Task: estimate the rev-vdW-DF2 result for Mo4S3Te2Se3 (Pm).
Answer: calculated band gap 0.67 eV

Task: estimate the PBE+rVV10L result for a (100) film of Ni$_{3}$Pt$_{2}$Co (ca. 13 Å thick, in the ordered crystal's own setting).
Answer: calculated band gap 0.00 eV

Q: What does r²SCAN give for thallium hexachlorostannate (Tl$_{2}$SnCl$_{6}$) (I4/mmm, tetragonal)?
A: The calculated band gap is 2.95 eV.

Q: What does PBE0@PBE give for AlGaInN$_{3}$(001) (P2$_{1}$, monoclinic) (9.8 Å thick)?
A: The calculated band gap is 3.48 eV.